optB88-vdW run on AgAuSn2Sb2 (space group #115) finished: AgSnSb–AuSnSb mixing energy (F-43m endmembers as reference) = 1.256 meV/atom